Mg3FeTe4 in P-4m2, +1.2% biaxial strain in the (110) plane by DFT (LDA) → strain normal to the (110) plane -1.725 %
Ge3C in P-4m2, -1.2% biaxial strain in the (110) plane by DFT (PBEsol) → strain normal to the (110) plane 0.931 %
K2NaScF6 in P4/mmm, +0.8% biaxial strain in the (110) plane by DFT (PBE) → strain normal to the (110) plane -0.416 %
Sr2ZrSnO6 in P4/m, -0.5% biaxial strain in the (110) plane by DFT (PBEsol) → strain normal to the (110) plane 0.296 %